With r²SCAN, we obtain for triclinic NbMoWPt<sub>2</sub>Si<sub>6</sub> (space group P1) (remark: doubtful: the average over energy may be far from the value at the Fermi level itself, and can even change the other way) a mean density of states in a window of roughly ±0.4 eV centred on E<sub>F</sub> of 0.433 states/eV per atom.
With HSE, we obtain for Mn3Pt5 (space group P2/m) (+0.5% biaxial strain in the (001) plane) a mean density of states in a window of roughly ±0.4 eV centred on E<sub>F</sub> of 0.361 states/eV per atom and a maximum spin magnetic moment on a single atom of 4.313 μ_B.
With BLYP, we obtain for orthorhombic BaHg<sub>2</sub> (space group Imma) (remark: doubtful: it relaxed to a cell whose proportions differ from the given one's by over 8%) a mean density of states in a window of roughly ±0.4 eV centred on E<sub>F</sub> of 0.591 states/eV per atom, a Hill shear modulus of 18.46 GPa, a Hill-averaged Young's modulus of 48.52 GPa, an isotropic Poisson ratio (VRH) of 0.314, a longitudinal sound velocity v<sub>l</sub> (polycrystalline) of 2.744 km s⁻¹ and an isotropic aggregate V<sub>S</sub> of 1.429 km s⁻¹.
With rev-vdW-DF2, we obtain for trigonal Hf<sub>4</sub>MoSe<sub>5</sub>Te<sub>5</sub> (space group P3m1) a mean density of states in a window of roughly ±0.4 eV centred on E<sub>F</sub> of 0.403 states/eV per atom.
With TM, we obtain for Nb2O8TiW (space group Cm, #8) a mean density of states in a window of roughly ±0.4 eV centred on E<sub>F</sub> of 0.232 states/eV per atom.
With r²SCAN, we obtain for monoclinic TaW<sub>3</sub>Si<sub>8</sub> (space group C2/m) a mean density of states in a window of roughly ±0.4 eV centred on E<sub>F</sub> of 0.197 states/eV per atom.
With SCAN+rVV10, we obtain for MgAg2TeSe4 (space group Imma) (Imma order with 62% unlike pairs) a mean density of states in a window of roughly ±0.4 eV centred on E<sub>F</sub> of 0.391 states/eV per atom.
With r²SCAN, we obtain for orthorhombic IrIn<sub>2</sub> (space group Fddd) (+1.5% (001) biaxial strain) a mean density of states in a window of roughly ±0.4 eV centred on E<sub>F</sub> of 0.514 states/eV per atom, an energy relative to the unstrained structure of 5.750 meV atom⁻¹ and a mean in-plane normal stress in the tension-positive convention of 2.988 GPa.
With GGA-PBEsol, we obtain for rhombohedral Al<sub>6</sub>BSb<sub>7</sub> (space group R3m) a mean density of states in a window of roughly ±0.4 eV centred on E<sub>F</sub> of 0.064 states/eV per atom.
Calculations on trigonal RuNi<sub>7</sub>Ge<sub>4</sub> (space group P-3m1) with r²SCAN yield a mean density of states in a window of roughly ±0.4 eV centred on E<sub>F</sub> of 0.565 states/eV per atom.
With TPSS, we obtain for Hf3TiC2S2 (space group P-3m1) (+2.4% biaxial strain in the (0001) plane) (remark: doubtful: the average over energy may be far from the value at the Fermi level itself, and can even change the other way) a mean density of states in a window of roughly ±0.4 eV centred on E<sub>F</sub> of 0.245 states/eV per atom.
With GGA-PBEsol, we obtain for Mg2ZnAl (space group P1) a mean density of states in a window of roughly ±0.4 eV centred on E<sub>F</sub> of 0.343 states/eV per atom and a relative energy E<sub>rel</sub> (reference: Amm2 ordering) of -2.650 meV atom⁻¹.